Simulation summary

According to r²SCAN+U shifted to the HSE06 gap, tetragonal MnCuTl2Cl6 (space group I4/m) has a refractive index at 589 nm (across c) of 3.04 and a refractive index at 589 nm (along c) of 2.28.

At the r²SCAN+rVV10 level, trigonal Cs3HF2 (space group P-3m1) shows an energy above hull of 5 meV/atom, a cohesive energy of 3.11 eV/atom and a density of 4.38 g/cm³.

According to r²SCAN, orthorhombic ZnMgLa2Se5 (space group Cmc21) has an electron density of states mass of 0.98 m_e, an effective density of conduction states at 300 K of 2.4e+19 per cm³, a distance to the next conduction band of 0.36 eV, a hole mass of 0.77 m_e, a hole density of states mass of 0.83 m_e and an effective density of valence states at 300 K of 1.9e+19 per cm³.

At the HSE06 level, monoclinic Ca3Sr2Ge4 (space group P21/c) shows a calculated band gap of 0.0 eV.

According to r²SCAN, tetragonal CdSm2Ge2 (space group P4/mbm) has an absorption of a small sphere in water (400 to 700 nm) of 11 μm²/μm³ and an absorption of a small sphere in water (700 to 1350 nm) of 4.6 μm²/μm³.

According to r²SCAN+rVV10, monoclinic Bi2Y6AsTe3 (space group C2/m) has a reflectance (450 nm) of 33 %, a reflectance (550 nm) of 30 %, a reflectance (633 nm) of 27 % and a reflectance (650 nm) of 26 %.

At the r²SCAN level, monoclinic HfNa3F7 (space group Cm) shows a field gradient Vzz (Hf) of 7.09 ×10²¹ V/m², a field gradient's asymmetry (Hf) of 0.11, a quadrupole coupling size (Hf) of 578 MHz and a highest NQR line (Hf) of 124 MHz.

According to r²SCAN+rVV10, CaYbPBr (space group R3m) has a states at the Fermi level of 0.44 per eV per atom.

At the r²SCAN level, rhombohedral Zn17HfCa (space group R3m) shows a states at Fermi level with spin-orbit coupling of 0.23 per eV per atom and a cohesive energy with spin-orbit coupling of 1.91 eV/atom.

According to r²SCAN+rVV10, C24H28B2CaN16O2 (space group P-1) has an electron density of states mass of 4.6 m_e, an effective density of conduction states at 300 K of 2.5e+20 per cm³, a distance to the next conduction band of 0.00 eV, a hole mass of 4.9 m_e, a hole density of states mass of 4.3 m_e and an effective density of valence states at 300 K of 2.2e+20 per cm³.

At the r²SCAN level, orthorhombic Zn2Ag2La3 (space group Immm) shows an elastic constant (C11) of 51.3 GPa, an elastic constant (C12) of 32.0 GPa, an elastic constant (C13) of 36.4 GPa, an elastic constant (C22) of 98.1 GPa, an elastic constant (C23) of 38.6 GPa and an elastic constant (C33) of 72.8 GPa.

According to r²SCAN+rVV10, triclinic C6H14CuN8O10 (space group P-1) has a net moment of 0.0 μB per atom.

According to r²SCAN shifted to the HSE06 gap, KTi2V3O12 (space group R-3c) has an onset of direct absorption at 1 per μm of 3.81 eV, a calculated onset above band gap of 0.25 eV, an onset of direct absorption at 10 per μm of 4.25 eV, a direct absorption at 589 nm of 0.00 per μm and an efficiency of an ideal solar cell 0.5 μm thick by direct absorption of 0.3 %.

According to r²SCAN+rVV10 shifted to the HSE06 gap, K2NaAsCl6 (space group R-3) has a refractive index at 589 nm (across c) of 1.94 and a refractive index at 589 nm (along c) of 1.93.

At the r²SCAN+rVV10 level, C10H10Cu2O12 (space group P21/c) shows an electrons per atom (filled shells, O 2p) of 4.8 and a band centre from the valence band top (filled shells, O 2p) of -4.16 eV.

At the r²SCAN level, rhombohedral ZnDyPO (space group R-3m) (remark: 4f levels left out) shows a gap slope with pressure of 14.1 meV/GPa, a calculated gap slope with log volume of -1.57 eV, a calculated least direct gap slope with log volume of -1.75 eV and a hydrostatic bulk modulus of 111 GPa.